{"formula": "H-terminated Ge(110) (one H per surface Ge atom)", "case": "etch step (*Ge)(*GeH)GeF2 + H2O(g) → (*Ge)GeF2(OH) + *GeH2 (H2O breaking the Ge-Ge chain bond; once the site has reacted with 1 HF), 1.36 nm² cell", "xc": "transition-state theory on rev-vdW-DF2//r²SCAN+rVV10", "remark": "r2SCAN+rVV10 missed its lab check on barriers", "log₁₀[r(1 Torr, 25 °C)/s⁻¹] for reaction from the gas phase (r per free site)": -16.9, "log₁₀[r(1 Torr, 250 °C)/s⁻¹] for reaction from the gas phase (r per free site)": -8.9, "log₁₀[r(1 Torr, 600 °C)/s⁻¹] for reaction from the gas phase (r per free site)": -4.5, "log10(k/s⁻¹) for barrier crossing from the adsorbed state at 25 °C": -10.9, "log10(k/s⁻¹) for barrier crossing from the adsorbed state at 250 °C": -1.5}
{"formula": "OH-terminated α-cristobalite SiO2(101) with 4.9 OH nm⁻² as single silanols", "case": "reaction O-SiH2(SiH3)* + NH3 → O-SiH2(NH2)* + SiH4 (co-reactant's ligand exchange; following O-H* + Si3H8 → O-SiH2(SiH3)* + SiH4; the grafted Si is bonded to one O of the surface), 1.63 nm² cell", "xc": "transition-state theory on RPBE//r²SCAN+rVV10", "remark": "r2SCAN+rVV10 missed its lab check on barriers; a higher saddle may lie on the way", "log10 of the pseudo-first-order rate constant (s⁻¹) for reaction of a free site with the gas at 1 Torr and 100 °C": -16.4, "log10 of the pseudo-first-order rate constant (s⁻¹) for reaction of a free site with the gas at 1 Torr and 200 °C": -12.6, "log10 of the pseudo-first-order rate constant (s⁻¹) for reaction of a free site with the gas at 1 Torr and 300 °C": -10.0, "log10 of the pseudo-first-order rate constant (s⁻¹) for reaction of a free site with the gas at 1 Torr and 400 °C": -8.3, "log10(k/s⁻¹) from the adsorbed state at 100 °C": -10.8, "log10(k/s⁻¹) from the adsorbed state at 200 °C": -6.1}